interstitial O near the interface of amorphous SiO2 on amorphous InGaZnO4, 0.4 Å into the amorphous InGaZnO4 from interface 2, bonded to 1 O + 1 Si at charge +1, bonded to 1 Si + 1 Zn at charge -2
functional: r2SCAN
remark: one site in one model; the defect moves or rebonds away from this site; not converged with the cell's size; the same calculation in HSE06 missed its lab check
effective correlation energy U_eff at charge state -1: -0.19 eV

interstitial oxygen in amorphous indium gallium zinc oxide (In:Ga:Zn = 5:1:3), peroxo site, q = 0 geometry: d(O–Zn) = 2.03 Å, d(O–In) = 2.18 and 2.65 Å, d(O′–In) = 2.10 and 2.16 Å
functional: HISS
remark: a learned potential made the glass; not checked against measurements, and a related check on crystals missed; a single hole may be bound too weakly; one site in one model
U_eff: -0.52 eV

H_i near the interfaces of HfO2 with a SiO2 interlayer on Si(110), 1.7 Å into the amorphous HfO2 from interface 3, the second interface of SiO2 with HfO2, bonded to 1 O at charge +1, bonded to 2 Hf at charge -1
functional: TASK
remark: one site in one model; the same calculation in HSE06 missed its lab check
effective correlation energy U_eff at charge state 0: -4.39 eV

V_O near the a-Al2O3/a-SiO2 interface, 4-coordinated site (all Al) in amorphous Al2O3, 5.2 Å away from interface 1
functional: HISS
remark: one site in one model; not converged with the cell's size; the same calculation in HSE06 missed its lab check
effective correlation energy U_eff at charge state -1: -0.55 eV

N on O's site in amorphous In-Ga-Zn oxide (In:Ga:Zn = 1:4:1), at an O site originally bonded to Ga at 1.82 Å, Zn at 1.96 Å, In at 2.08 Å
functional: DD-PBE0
remark: a learned potential made the glass; not checked against measurements, and a related check on crystals missed; a single hole may be bound too weakly; one site in one model
U_eff: 0.99 eV

near-interface V_Si in a SiO2/Si0.75Ge0.25(001) stack (Si0.75Ge0.25 strained to Si), depth in Si0.75Ge0.25 = 8.9 Å relative to interface 2, first-shell neighbours 1×Ge, 3×Si
functional: r2SCAN
remark: one site in one model; not converged with the cell's size; the same calculation in HSE06 missed its lab check
effective correlation energy U_eff at charge state +1: 0.33 eV

peroxide center from intrinsic hole trapping (q = +2) in amorphous indium-gallium-zinc oxide with a metal atom ratio of 5:1:6, on atoms within a few Å of an O site at the VBM, initial O–Zn bond lengths 1.89, 1.93, 1.95 and 2.04 Å
functional: HSE06 (relaxed in HSE06)
remark: a learned potential made the glass; not checked against measurements, and a related check on crystals missed; one site in one model
U_eff: -0.96 eV

oxygen interstitial defect in a-In-Zn-O, In/Zn = 2/1, at a site where it rests at charge 0 as a peroxide ion, with O bonded to Zn at 2.02 Å, In at 2.31 Å, and O bonded to In at 2.12 Å, Zn at 2.15 Å, Zn at 2.16 Å
functional: HSE06
remark: a learned potential made the glass; not checked against measurements, and a related check on crystals missed; a single hole may be bound too weakly; one site in one model; a lower form of another sort isn't counted
U_eff: -1.07 eV